DFT results

Task: estimate the BEEF-vdW result for the neutral Hf$_\text{i}$ defect in Sc$_{14}$HfTi in Amm2 (calculated in a cell of 32 atoms).
Answer: density of states within about 0.4 eV of the Fermi level 1.493 states/eV per atom

Q: What does GGA-PBEsol give for the neutral Sr$_\text{i}$ defect in LiSrCrF$_6$ in P312 (calculated in a cell of 27 atoms) (remark: doubtful: two programs disagree under PBEsol)?
A: The largest spin moment on one atom is 2.890 μB.

Task: estimate the HSE result for a (11-20)-oriented surface of Rh$_2$Sn$_3$ in P6$_3$/mmc (8.3 Å thick film).
Answer: calculated band gap 0.00 eV

Task: estimate the optB88-vdW result for CaMg3Nb2N6 in P1.
Answer: electron effective mass 0.69 m_e

Q: What does HSE give for a (010)-oriented surface of Sr$_2$AuCu in P2$_1$/m (8.9 Å thick film)?
A: The work function is 2.76 eV.

Task: estimate the DFT-LDA result for V$_3$P in Pm-3n.
Answer: density of states within about 0.4 eV of the Fermi level 0.822 states/eV per atom

Task: estimate the HSE result for the P$_\text{Se}$ defect in Y$_2$CdSe$_4$ in I4$_1$/amd (substitution level 1/16).
Answer: calculated widest gap near the Fermi level 0.842 eV and calculated gap between filled and empty levels 0.000 eV

Task: estimate the r²SCAN result for the Si$_\text{Ga}$ defect (site 1 of 3) in Ca$_3$Ga$_5$ in P2$_1$/m (substitution level 1/20).
Answer: lattice constant a 4.454 Å, lattice constant b 14.85 Å, lattice constant c 5.772 Å, mean distance from the doped site to its 2 nearest neighbours 2.560 Å and change in volume per atom -0.541 %